Relaxed structures from a DFT study of the reaction O-H* + AlMe3 → O-AlMe2* + CH4 (first ligand exchange) on hydroxylated β-Ga2O3(010), with 5.8 terminal OH and 5.8 bridging OH per nm²

They can include metastable forms and reference structures, such as a clean host or a free molecule. Learned potentials proposed many of the starting structures, and made any amorphous part.

A slab (AlC3Ga48H41O88), relaxed in r2SCAN+rVV10 with the first 64 atoms held:
181
Lattice="11.595 0 0 -2.9132 11.8541 0 0 0 27.5" pbc="T T F"
H 0.086 2.013 6
H 5.876 2.017 6.003
H 3.481 5.823 6.08
H 9.279 5.826 6.08
H 0.776 6.104 6.14
H 6.575 6.106 6.142
H 3.143 9.469 6.338
H 8.938 9.467 6.337
O 2.661 6.245 6.365
O 8.458 6.245 6.366
O -0.102 5.953 6.536
O 5.697 5.956 6.537
O 2.764 10.25 6.752
O 8.56 10.249 6.751
O -0.211 1.915 6.909
O 5.583 1.913 6.912
H -0.789 7.461 7.334
H 5.008 7.463 7.335
H 4.661 0.448 7.402
H 10.461 0.448 7.402
H -1.98 11.414 7.382
H 3.818 11.414 7.382
H 4.384 3.201 7.571
H 10.173 3.206 7.567
Ga 0.117 4.928 8.009
Ga 5.914 4.929 8.009
Ga 2.827 6.977 7.999
Ga 8.624 6.977 8
O 1.466 0.061 8.066
O 7.263 0.061 8.067
O -1.32 7.886 8.054
O 4.477 7.888 8.054
O 1.3 11.826 8.139
O 7.098 11.827 8.137
O 1.547 3.789 8.156
O 7.344 3.789 8.156
O 4.306 3.982 8.152
O 10.102 3.982 8.155
O 1.374 8.075 8.207
O 7.172 8.075 8.207
Ga 1.709 9.922 8.244
Ga 7.506 9.922 8.243
Ga 1.116 1.959 8.26
Ga 6.912 1.959 8.261
Ga 2.921 4.041 9.534
Ga 8.717 4.042 9.535
Ga 4.236 1.048 9.645
Ga 10.034 1.049 9.644
O 2.686 2.036 9.598
O 8.483 2.036 9.598
O 0.06 5.902 9.586
O 5.857 5.903 9.587
O 2.857 5.961 9.554
O 8.654 5.961 9.555
Ga -0.029 7.827 9.558
Ga 5.768 7.827 9.558
O 0.17 9.835 9.603
O 5.967 9.835 9.604
Ga -1.381 10.825 9.586
Ga 4.416 10.825 9.586
O 2.834 9.941 9.747
O 8.632 9.941 9.747
O 0.026 1.931 9.768
O 5.823 1.93 9.769
O -1.289 7.878 11.042
O 4.51 7.88 11.042
O 7.34 3.849 11.135
O 1.54 3.851 11.132
O 4.149 3.985 11.051
O 9.945 3.982 11.058
Ga -0.038 4.843 11.074
Ga 5.764 4.842 11.077
Ga 2.901 7.01 11.061
Ga 8.699 7.001 11.072
O 1.331 8.014 11.137
O 7.129 8.008 11.136
O 10.076 0.047 11.187
O 4.273 0.051 11.19
Ga 1.326 1.874 11.216
Ga 7.127 1.873 11.22
Ga 1.547 9.994 11.214
Ga 7.344 9.989 11.212
O -1.407 11.819 11.152
O 4.395 11.815 11.156
Ga 8.782 4.046 12.58
Ga 2.978 4.056 12.562
O 0.04 5.893 12.584
O 5.844 5.889 12.59
O 2.805 5.972 12.58
O 8.613 5.961 12.59
Ga -0.12 7.814 12.566
Ga 5.684 7.808 12.567
O 0.091 9.801 12.641
O 5.893 9.797 12.643
Ga 4.354 1.07 12.731
Ga 10.149 1.058 12.733
O 0.161 1.942 12.744
O 5.971 1.93 12.748
O 2.774 2.067 12.651
O 8.576 2.061 12.652
O 2.703 9.943 12.746
O 8.503 9.925 12.743
Ga -1.482 10.799 12.695
Ga 4.321 10.803 12.706
O 4.262 4.035 14.018
O -1.408 7.831 14.018
O 4.386 7.85 14.01
O 10.064 4.016 14.055
Ga 0.056 4.874 14.108
Ga 5.871 4.877 14.119
Ga 2.794 6.999 14.097
Ga 8.589 6.964 14.13
Ga 1.423 1.887 14.225
Ga 7.234 1.878 14.245
O 1.632 3.918 14.171
O 7.435 3.911 14.179
O 7.031 7.94 14.158
O 1.239 7.979 14.16
Ga 1.437 9.986 14.236
Ga 7.235 9.958 14.232
O -1.418 11.821 14.228
O 10.086 0.035 14.257
O 4.282 0.057 14.261
O 4.384 11.812 14.252
Ga 3.175 3.99 15.523
Ga 5.484 7.84 15.536
Ga -0.322 7.878 15.532
O 5.851 2.002 15.63
O 2.785 2.149 15.61
O 8.626 2.147 15.587
Ga 8.943 4.004 15.565
O 0.151 5.937 15.647
O 5.864 5.941 15.64
O 0.027 9.722 15.591
O 5.835 9.681 15.588
O 0.095 1.986 15.69
O 2.739 5.948 15.672
O 8.655 5.917 15.662
O 2.731 9.911 15.744
O 8.541 9.88 15.734
Ga 10.061 1.046 15.826
Ga 4.246 1.064 15.828
Ga -1.425 10.824 15.792
Ga 4.397 10.802 15.809
H 1.104 5.915 15.909
H 3.309 6.463 16.344
H 5.38 5.465 16.364
H 9.162 6.417 16.368
H 7.993 10.295 16.446
H 0.632 1.792 16.478
H 6.17 2.401 16.462
H 2.199 10.335 16.46
O 4.348 4.154 16.934
O -1.339 7.507 17.015
O 4.339 7.518 16.969
O 9.974 4.076 17.146
H -0.985 4.804 17.079
O 4.437 0.007 17.279
H 6.97 3.917 17.35
O -1.35 11.782 17.321
O 7.34 11.804 17.25
H 3.966 8.295 17.394
O 4.565 11.555 17.429
H -1.696 8.244 17.517
H 6.479 11.701 17.694
H 0.663 11.751 17.714
H 6.639 0.021 17.782
H 4.002 4.207 17.829
H -2.203 11.77 17.78
H 7.393 2.257 17.893
C 7.335 3.307 18.194
Al 9.119 3.939 18.851
H 6.559 3.4 18.961
H 8.445 6.449 18.967
H 10.227 1.635 19.351
C 9.079 5.781 19.562
H -1.528 6.25 19.617
C 10.199 2.616 19.836
H -0.355 2.945 19.944
H 8.672 5.795 20.579
H 9.827 2.453 20.852

A slab (AlC3Ga48H41O88), relaxed in r2SCAN+rVV10 with the first 64 atoms held:
181
Lattice="11.595 0 0 -2.9132 11.8541 0 0 0 27.5" pbc="T T F"
H 0.086 2.013 6
H 5.876 2.017 6.003
H 3.481 5.823 6.08
H 9.279 5.826 6.08
H 0.776 6.104 6.14
H 6.575 6.106 6.142
H 3.143 9.469 6.338
H 8.938 9.467 6.337
O 2.661 6.245 6.365
O 8.458 6.245 6.366
O -0.102 5.953 6.536
O 5.697 5.956 6.537
O 2.764 10.25 6.752
O 8.56 10.249 6.751
O -0.211 1.915 6.909
O 5.583 1.913 6.912
H -0.789 7.461 7.334
H 5.008 7.463 7.335
H 4.661 0.448 7.402
H 10.461 0.448 7.402
H -1.98 11.414 7.382
H 3.818 11.414 7.382
H 4.384 3.201 7.571
H 10.173 3.206 7.567
Ga 0.117 4.928 8.009
Ga 5.914 4.929 8.009
Ga 2.827 6.977 7.999
Ga 8.624 6.977 8
O 1.466 0.061 8.066
O 7.263 0.061 8.067
O -1.32 7.886 8.054
O 4.477 7.888 8.054
O 1.3 11.826 8.139
O 7.098 11.827 8.137
O 1.547 3.789 8.156
O 7.344 3.789 8.156
O 4.306 3.982 8.152
O 10.102 3.982 8.155
O 1.374 8.075 8.207
O 7.172 8.075 8.207
Ga 1.709 9.922 8.244
Ga 7.506 9.922 8.243
Ga 1.116 1.959 8.26
Ga 6.912 1.959 8.261
Ga 2.921 4.041 9.534
Ga 8.717 4.042 9.535
Ga 4.236 1.048 9.645
Ga 10.034 1.049 9.644
O 2.686 2.036 9.598
O 8.483 2.036 9.598
O 0.06 5.902 9.586
O 5.857 5.903 9.587
O 2.857 5.961 9.554
O 8.654 5.961 9.555
Ga -0.029 7.827 9.558
Ga 5.768 7.827 9.558
O 0.17 9.835 9.603
O 5.967 9.835 9.604
Ga -1.381 10.825 9.586
Ga 4.416 10.825 9.586
O 2.834 9.941 9.747
O 8.632 9.941 9.747
O 0.026 1.931 9.768
O 5.823 1.93 9.769
O -1.29 7.876 11.04
O 4.508 7.88 11.041
O 1.541 3.848 11.133
O 7.337 3.848 11.136
O 4.148 3.98 11.053
O 9.945 3.978 11.054
Ga -0.037 4.836 11.069
Ga 5.761 4.839 11.073
Ga 2.902 7.005 11.067
Ga 8.696 7.005 11.069
O 1.333 8.011 11.137
O 7.127 8.014 11.136
O 4.276 0.049 11.189
O 10.073 0.051 11.189
Ga 1.328 1.871 11.217
Ga 7.124 1.872 11.225
Ga 1.551 9.993 11.215
Ga 7.344 9.994 11.211
O -1.404 11.816 11.155
O 4.396 11.818 11.158
Ga 2.982 4.045 12.569
Ga 8.777 4.046 12.571
O 0.044 5.889 12.577
O 5.842 5.896 12.578
O 2.808 5.961 12.583
O 8.602 5.96 12.583
Ga -0.115 7.809 12.56
Ga 5.679 7.818 12.565
O 0.094 9.792 12.639
O 5.888 9.806 12.647
Ga 4.355 1.066 12.732
Ga 10.147 1.066 12.733
O 0.164 1.938 12.743
O 2.776 2.062 12.653
O 8.572 2.068 12.668
O 2.714 9.941 12.744
O 8.503 9.933 12.74
Ga -1.476 10.797 12.7
Ga 4.322 10.821 12.717
O 5.969 1.931 12.751
O 4.265 4.039 14.029
O 10.059 4.031 14.034
O -1.405 7.82 14.008
O 4.382 7.837 14.013
Ga 0.065 4.864 14.095
Ga 5.867 4.895 14.105
Ga 2.8 6.966 14.114
Ga 8.584 6.968 14.118
O 7.029 7.946 14.147
O 4.277 0.028 14.246
Ga 1.416 1.878 14.236
O 1.637 3.912 14.179
O 7.42 3.908 14.195
O 1.256 7.963 14.158
Ga 1.455 9.962 14.234
Ga 7.237 9.964 14.229
O -1.429 11.815 14.24
O 10.07 0.044 14.258
Ga 7.214 1.898 14.273
O 4.37 11.834 14.268
Ga 3.184 3.964 15.55
Ga -0.322 7.875 15.522
Ga 5.481 7.852 15.533
O 0.03 2.019 15.628
O 2.788 2.128 15.596
Ga 8.973 4.006 15.556
O 0.158 5.949 15.628
O 8.644 5.914 15.649
O 5.883 5.96 15.627
O 0.037 9.706 15.574
O 5.831 9.686 15.582
O 5.821 1.964 15.655
O 8.604 2.171 15.651
O 2.767 5.911 15.702
O 8.541 9.867 15.713
Ga 4.218 1.005 15.821
Ga 10.033 1.036 15.834
O 2.743 9.91 15.752
Ga -1.42 10.802 15.795
Ga 4.4 10.812 15.823
H 1.096 5.9 15.93
H 5.763 2.736 16.247
H 5.427 5.475 16.357
H 3.333 6.443 16.368
H 9.127 6.436 16.356
H 8.007 10.297 16.431
H 0.422 2.284 16.478
H 2.206 10.336 16.468
O 4.503 4.056 16.878
H -1.024 5.027 16.888
O -1.368 7.511 16.995
O 4.351 7.506 16.975
O 10.079 4.207 17.077
O 7.403 11.766 17.219
O 1.513 11.82 17.277
H 1.408 4.123 17.41
H 3.963 8.274 17.405
O -1.272 11.596 17.399
O 4.623 11.569 17.431
H -1.682 8.262 17.506
H 0.646 11.681 17.695
H 6.577 11.683 17.726
H 6.74 0.153 17.753
H 4.164 4.007 17.777
H -2.142 11.832 17.752
H 1.569 2.42 17.919
C 1.168 3.398 18.21
H 8.94 1.883 18.681
Al -0.772 3.69 18.75
H 1.765 3.712 19.076
H -0.293 6.184 19.319
C 9.729 2.175 19.384
H 10.296 1.27 19.616
C -0.848 5.364 19.789
H 9.72 5.722 19.926
H 9.218 2.472 20.307
H -0.427 5.236 20.793

A slab (AlC3Ga48H41O88), relaxed in r2SCAN+rVV10 with the first 64 atoms held:
181
Lattice="11.595 0 0 -2.9132 11.8541 0 0 0 27.5" pbc="T T F"
H 0.086 2.013 6
H 5.876 2.017 6.003
H 3.481 5.823 6.08
H 9.279 5.826 6.08
H 0.776 6.104 6.14
H 6.575 6.106 6.142
H 3.143 9.469 6.338
H 8.938 9.467 6.337
O 2.661 6.245 6.365
O 8.458 6.245 6.366
O -0.102 5.953 6.536
O 5.697 5.956 6.537
O 2.764 10.25 6.752
O 8.56 10.249 6.751
O -0.211 1.915 6.909
O 5.583 1.913 6.912
H -0.789 7.461 7.334
H 5.008 7.463 7.335
H 4.661 0.448 7.402
H 10.461 0.448 7.402
H -1.98 11.414 7.382
H 3.818 11.414 7.382
H 4.384 3.201 7.571
H 10.173 3.206 7.567
Ga 0.117 4.928 8.009
Ga 5.914 4.929 8.009
Ga 2.827 6.977 7.999
Ga 8.624 6.977 8
O 1.466 0.061 8.066
O 7.263 0.061 8.067
O -1.32 7.886 8.054
O 4.477 7.888 8.054
O 1.3 11.826 8.139
O 7.098 11.827 8.137
O 1.547 3.789 8.156
O 7.344 3.789 8.156
O 4.306 3.982 8.152
O 10.102 3.982 8.155
O 1.374 8.075 8.207
O 7.172 8.075 8.207
Ga 1.709 9.922 8.244
Ga 7.506 9.922 8.243
Ga 1.116 1.959 8.26
Ga 6.912 1.959 8.261
Ga 2.921 4.041 9.534
Ga 8.717 4.042 9.535
Ga 4.236 1.048 9.645
Ga 10.034 1.049 9.644
O 2.686 2.036 9.598
O 8.483 2.036 9.598
O 0.06 5.902 9.586
O 5.857 5.903 9.587
O 2.857 5.961 9.554
O 8.654 5.961 9.555
Ga -0.029 7.827 9.558
Ga 5.768 7.827 9.558
O 0.17 9.835 9.603
O 5.967 9.835 9.604
Ga -1.381 10.825 9.586
Ga 4.416 10.825 9.586
O 2.834 9.941 9.747
O 8.632 9.941 9.747
O 0.026 1.931 9.768
O 5.823 1.93 9.769
O 4.151 3.978 11.047
O 9.947 3.982 11.048
O -1.293 7.875 11.041
O 4.505 7.883 11.043
O 1.543 3.846 11.131
O 7.339 3.85 11.135
Ga -0.033 4.837 11.067
Ga 5.761 4.84 11.07
Ga 2.899 7.001 11.076
Ga 8.693 7.002 11.076
O 1.331 8.01 11.138
O 7.127 8.017 11.143
O 4.279 0.044 11.184
O 10.07 0.048 11.19
Ga 1.329 1.867 11.218
Ga 7.129 1.873 11.216
Ga 1.547 9.987 11.214
Ga 7.351 9.993 11.214
O -1.399 11.812 11.157
O 4.396 11.819 11.151
Ga 2.986 4.04 12.563
Ga 8.785 4.047 12.564
O 0.054 5.896 12.569
O 5.844 5.907 12.57
O 2.826 5.958 12.595
O 8.603 5.963 12.599
Ga -0.125 7.813 12.567
Ga 5.669 7.823 12.572
O 0.093 9.793 12.645
Ga 4.355 1.063 12.724
Ga 10.151 1.059 12.739
O 0.172 1.918 12.739
O 5.968 1.93 12.739
O 2.778 2.056 12.654
O 8.575 2.061 12.66
O 5.888 9.804 12.659
O 2.709 9.933 12.746
O 8.505 9.946 12.747
Ga -1.472 10.811 12.715
Ga 4.315 10.811 12.697
O 4.305 3.993 13.998
O 10.083 4.013 14.004
O -1.409 7.832 14.02
O 4.381 7.853 14.031
Ga 0.087 4.88 14.086
Ga 5.881 4.898 14.088
Ga 2.805 6.944 14.149
Ga 8.592 6.965 14.145
O 4.271 0.026 14.235
Ga 7.209 1.906 14.241
O 1.649 3.908 14.157
O 7.431 3.905 14.178
O 1.256 7.937 14.167
O 7.036 7.956 14.17
Ga 1.447 9.95 14.238
Ga 7.245 9.957 14.237
O 4.361 11.833 14.241
O 10.056 0.03 14.267
Ga 1.418 1.895 14.252
O -1.433 11.826 14.265
Ga 3.228 3.988 15.518
Ga 9.012 3.999 15.526
Ga -0.29 7.836 15.532
O 0.013 2.008 15.6
O 2.791 2.164 15.632
O 8.581 2.163 15.636
O 0.115 5.936 15.607
O 5.917 5.961 15.604
Ga 5.485 7.848 15.551
O 0.037 9.68 15.563
O 5.834 9.697 15.637
O 5.845 1.927 15.701
O 2.874 5.867 15.683
O 8.655 5.893 15.682
O 8.542 9.861 15.72
Ga 4.197 0.997 15.813
Ga 10.019 1.033 15.827
O 2.738 9.918 15.768
Ga -1.405 10.784 15.805
Ga 4.382 10.785 15.763
H 0 2.744 16.236
H 5.67 2.773 16.182
H -0.339 5.455 16.339
H 5.489 5.47 16.344
H 3.401 6.386 16.373
H 9.184 6.399 16.367
H 8.025 10.269 16.455
H 2.191 10.38 16.47
O 4.604 4.01 16.822
H 7.013 0.933 16.905
O 10.316 4.036 16.888
O -1.338 7.501 17.023
O 4.415 7.473 17.012
O 7.406 0.088 17.196
O 1.436 11.732 17.207
O 7.485 11.844 17.247
O -1.267 11.51 17.437
H 4.054 8.197 17.537
H -1.664 8.273 17.494
H 0.562 11.611 17.623
H 0.795 0.025 17.713
H 4.396 3.822 17.743
H 10.008 4.079 17.798
H 6.823 11.847 17.954
H 2.742 9.691 18.628
H 6.522 2.428 18.862
H 5.061 1.471 19.138
Al 4.265 11.794 19.092
H 4.373 9.219 19.182
C 3.564 9.952 19.305
C 6.11 1.579 19.428
H 9.531 1.032 19.778
H 6.769 11.124 19.822
C 8.976 0.1 19.94
H 3.179 9.778 20.316
H 6.131 1.887 20.478
H 8.733 0.102 21.012

A slab (AlC3Ga48H41O88), relaxed in r2SCAN+rVV10 with the first 64 atoms held:
181
Lattice="11.595 0 0 -2.9132 11.8541 0 0 0 27.5" pbc="T T F"
H 0.086 2.013 6
H 5.876 2.017 6.003
H 3.481 5.823 6.08
H 9.279 5.826 6.08
H 0.776 6.104 6.14
H 6.575 6.106 6.142
H 3.143 9.469 6.338
H 8.938 9.467 6.337
O 2.661 6.245 6.366
O 8.458 6.245 6.366
O -0.102 5.953 6.536
O 5.697 5.956 6.538
O 2.764 10.25 6.752
O 8.56 10.249 6.75
O -0.211 1.915 6.909
O 5.583 1.913 6.912
H -0.789 7.461 7.334
H 5.008 7.463 7.335
H 4.661 0.448 7.402
H 10.461 0.448 7.402
H -1.98 11.414 7.382
H 3.818 11.414 7.382
H 4.384 3.201 7.571
H 10.173 3.206 7.567
Ga 0.117 4.928 8.009
Ga 5.914 4.929 8.009
Ga 2.827 6.977 7.999
Ga 8.624 6.977 8
O 1.466 0.061 8.066
O 7.262 0.062 8.067
O -1.32 7.886 8.054
O 4.476 7.888 8.054
O 1.3 11.826 8.138
O 7.098 11.827 8.137
O 1.547 3.789 8.156
O 7.344 3.789 8.156
O 4.306 3.982 8.152
O 10.102 3.982 8.155
O 1.374 8.075 8.206
O 7.172 8.075 8.206
Ga 1.709 9.922 8.244
Ga 7.506 9.922 8.244
Ga 1.116 1.959 8.26
Ga 6.912 1.959 8.261
Ga 2.921 4.041 9.534
Ga 8.717 4.042 9.535
Ga 4.236 1.048 9.644
Ga 10.034 1.049 9.644
O 2.686 2.036 9.598
O 8.483 2.036 9.598
O 0.06 5.902 9.586
O 5.857 5.903 9.587
O 2.857 5.961 9.554
O 8.654 5.961 9.554
Ga -0.03 7.827 9.558
Ga 5.768 7.827 9.558
O 0.17 9.834 9.603
O 5.967 9.835 9.604
Ga -1.381 10.825 9.586
Ga 4.416 10.825 9.586
O 2.834 9.941 9.747
O 8.632 9.941 9.747
O 0.026 1.931 9.768
O 5.823 1.93 9.769
O 9.948 3.984 11.048
O -1.291 7.883 11.039
O 4.505 7.88 11.042
O 1.545 3.848 11.134
O 7.337 3.854 11.13
O 4.153 3.983 11.051
Ga -0.032 4.84 11.072
Ga 5.763 4.85 11.084
Ga 2.897 7.004 11.064
Ga 8.697 7.007 11.068
O 1.331 8.015 11.139
O 7.126 8.011 11.14
O 4.278 0.046 11.188
O 10.07 0.049 11.188
Ga 1.33 1.871 11.22
Ga 7.124 1.873 11.216
Ga 1.547 9.991 11.215
Ga 7.346 9.992 11.211
O -1.402 11.814 11.155
O 4.392 11.815 11.152
O 8.57 2.067 12.647
Ga 2.994 4.037 12.571
Ga 8.777 4.054 12.56
O 0.056 5.906 12.572
O 5.839 5.9 12.6
O 2.822 5.958 12.579
O 8.609 5.969 12.586
Ga -0.128 7.823 12.567
Ga 5.671 7.814 12.567
O 0.089 9.806 12.647
O 5.893 9.793 12.645
Ga 4.352 1.053 12.736
Ga 10.15 1.072 12.729
O 0.175 1.921 12.741
O 5.96 1.932 12.74
O 2.78 2.056 12.655
O 8.502 9.938 12.743
Ga -1.482 10.814 12.711
Ga 4.321 10.8 12.696
O 2.704 9.937 12.754
O 4.29 3.999 14.026
O 10.083 4.016 13.998
O -1.422 7.853 14.011
O 4.384 7.86 14.031
Ga 0.081 4.891 14.091
Ga 5.869 4.899 14.14
Ga 2.794 6.977 14.099
Ga 8.596 6.955 14.135
Ga 7.212 1.903 14.226
O 1.633 3.9 14.169
O 7.43 3.924 14.159
O 7.036 7.942 14.177
O 1.243 7.963 14.16
Ga 1.434 9.964 14.241
Ga 7.242 9.972 14.229
O 4.385 11.827 14.224
O 4.284 0.035 14.267
O 10.073 0.041 14.25
Ga 1.425 1.891 14.255
O -1.429 11.826 14.261
Ga 3.192 3.991 15.536
Ga 8.993 4 15.512
Ga -0.331 7.855 15.538
Ga 5.53 7.857 15.528
O 0.04 1.976 15.642
O 2.812 2.152 15.617
O 8.591 2.165 15.602
O 2.775 5.895 15.616
O 0.076 5.961 15.607
O 0.038 9.692 15.588
O 5.827 9.713 15.584
O 5.901 1.963 15.695
O 8.622 5.887 15.67
O 5.812 5.961 15.678
O 8.547 9.89 15.715
Ga 10.026 1.04 15.815
Ga 4.261 1.058 15.835
O 2.75 9.91 15.81
Ga -1.403 10.811 15.814
Ga 4.4 10.845 15.785
H -0.015 2.75 16.232
H -0.384 5.47 16.33
H 3.263 6.354 16.33
H 5.313 5.422 16.37
H 9.156 6.402 16.355
H 6.445 1.684 16.46
H 8.013 10.241 16.463
H 2.197 10.414 16.478
H 3.534 8.479 16.765
O 10.316 4.044 16.861
O 4.201 7.787 16.942
O 4.374 4.197 16.951
O -1.411 7.501 17.002
O 7.381 0.073 17.238
H 7.265 7.634 17.236
O 10.232 0.009 17.281
O 1.513 11.799 17.253
H -1.876 8.241 17.406
O -1.24 11.54 17.443
H 0.631 11.667 17.649
H 0.851 0.088 17.747
H 6.448 11.744 17.693
H 10.017 4.069 17.774
H 4.025 4.39 17.828
H 3.804 11.669 17.891
C 6.913 8.051 18.194
H 7.229 9.1 18.212
Al 4.978 7.862 18.689
H 7.522 7.52 18.936
H 3.174 9.727 19.057
H 5.18 5.311 19.244
H 3.482 5.829 19.342
H 4.781 10.352 19.438
C 4.519 6.134 19.537
C 4.144 9.465 19.502
H 4.597 6.205 20.628
H 3.938 9.31 20.565

A slab (Ga48H32O88), relaxed in r2SCAN+rVV10 with the first 64 atoms held:
168
Lattice="11.595 0 0 -2.9132 11.8541 0 0 0 27.5" pbc="T T F"
H 0.086 2.013 6
H 5.876 2.017 6.003
H 3.481 5.823 6.08
H 9.279 5.826 6.08
H 0.776 6.104 6.14
H 6.575 6.106 6.142
H 3.143 9.469 6.338
H 8.938 9.467 6.337
O 2.661 6.245 6.366
O 8.458 6.245 6.366
O -0.102 5.953 6.536
O 5.697 5.956 6.538
O 2.764 10.25 6.752
O 8.56 10.249 6.75
O -0.211 1.915 6.909
O 5.583 1.913 6.912
H -0.789 7.461 7.334
H 5.008 7.463 7.335
H 4.661 0.448 7.402
H 10.461 0.448 7.402
H -1.98 11.414 7.382
H 3.818 11.414 7.382
H 4.384 3.201 7.571
H 10.173 3.206 7.567
Ga 0.117 4.928 8.009
Ga 5.914 4.929 8.009
Ga 2.827 6.977 7.999
Ga 8.624 6.977 8
O 1.466 0.061 8.066
O 7.262 0.062 8.067
O -1.32 7.886 8.054
O 4.476 7.888 8.054
O 1.3 11.826 8.138
O 7.098 11.827 8.137
O 1.547 3.789 8.156
O 7.344 3.789 8.156
O 4.306 3.982 8.152
O 10.102 3.982 8.155
O 1.374 8.075 8.206
O 7.172 8.075 8.206
Ga 1.709 9.922 8.244
Ga 7.506 9.922 8.244
Ga 1.116 1.959 8.26
Ga 6.912 1.959 8.261
Ga 2.921 4.041 9.534
Ga 8.717 4.042 9.535
Ga 4.236 1.048 9.644
Ga 10.034 1.049 9.644
O 2.686 2.036 9.598
O 8.483 2.036 9.598
O 0.06 5.902 9.586
O 5.857 5.903 9.587
O 2.857 5.961 9.554
O 8.654 5.961 9.554
Ga -0.03 7.827 9.558
Ga 5.768 7.827 9.558
O 0.17 9.834 9.603
O 5.967 9.835 9.604
Ga -1.381 10.825 9.586
Ga 4.416 10.825 9.586
O 2.834 9.941 9.747
O 8.632 9.941 9.747
O 0.026 1.931 9.768
O 5.823 1.93 9.769
O 9.949 3.979 11.047
O -1.292 7.885 11.039
O 4.506 7.877 11.042
O 1.543 3.848 11.135
O 7.339 3.849 11.13
O 4.151 3.983 11.052
Ga -0.033 4.839 11.07
Ga 5.763 4.844 11.077
Ga 2.897 7.003 11.07
Ga 8.698 7.005 11.071
O 1.329 8.015 11.138
O 7.128 8.011 11.142
O 4.275 0.049 11.188
O 10.074 0.046 11.188
Ga 1.33 1.872 11.221
Ga 7.127 1.87 11.213
Ga 1.546 9.992 11.21
Ga 7.348 9.99 11.216
O -1.404 11.815 11.156
O 4.396 11.814 11.154
Ga 2.989 4.044 12.574
Ga 8.782 4.048 12.559
O 0.046 5.905 12.57
O 5.846 5.894 12.589
O 2.814 5.961 12.588
O 8.616 5.965 12.589
Ga -0.128 7.823 12.566
Ga 5.672 7.811 12.569
O 0.088 9.81 12.647
O 5.893 9.792 12.648
Ga 4.35 1.062 12.732
Ga 10.158 1.061 12.731
O 0.176 1.922 12.747
O 5.965 1.93 12.739
O 2.777 2.062 12.656
O 8.577 2.056 12.651
O 2.703 9.943 12.744
Ga -1.483 10.818 12.714
Ga 4.322 10.799 12.699
O 8.501 9.942 12.754
O 4.286 4 14.024
O 10.092 4.001 14
O -1.423 7.856 14.016
O 4.383 7.854 14.019
O 7.449 3.912 14.147
Ga 0.082 4.892 14.087
Ga 5.878 4.873 14.113
Ga 2.791 6.977 14.119
Ga 8.594 6.958 14.135
O 1.231 7.957 14.148
Ga 7.225 1.888 14.219
O 1.635 3.911 14.178
O 7.038 7.942 14.181
Ga 1.435 9.971 14.228
Ga 7.238 9.958 14.244
O 4.382 11.817 14.239
O 4.277 0.049 14.265
O 10.066 0.034 14.256
Ga 1.423 1.901 14.262
O -1.432 11.833 14.263
Ga 3.205 4.017 15.548
Ga 8.998 3.997 15.506
Ga 5.493 7.834 15.536
Ga -0.307 7.857 15.526
O 2.805 2.17 15.621
O 8.57 2.164 15.633
O 5.88 5.927 15.638
O 0.089 5.959 15.605
O 0.042 9.701 15.588
O 5.831 9.691 15.598
O 0.032 1.961 15.657
O 5.874 2.008 15.652
O 2.819 5.927 15.653
O 8.645 5.888 15.672
O 2.738 9.882 15.738
Ga 10.008 1.032 15.817
Ga 4.249 1.069 15.826
O 8.537 9.913 15.755
Ga -1.399 10.814 15.813
Ga 4.385 10.801 15.789
H -0.04 2.749 16.228
H 5.388 5.432 16.347
H -0.364 5.473 16.334
H 3.361 6.429 16.33
H 9.175 6.397 16.355
H 2.198 10.315 16.443
H 6.384 1.947 16.473
H 8.002 10.327 16.474
O 10.319 4.038 16.862
O 4.363 4.153 17
O -1.371 7.527 17.013
O 4.419 7.528 17.023
O 4.475 0.013 17.279
O 7.283 11.852 17.285
H -1.769 8.306 17.41
H 3.989 8.313 17.372
O -1.199 11.552 17.44
O 4.452 11.7 17.354
H 0.926 0.175 17.722
H 0.685 11.727 17.682
H 6.413 11.716 17.696
H 3.565 11.771 17.736
H 10.015 4.023 17.773
H 3.965 4.539 17.785
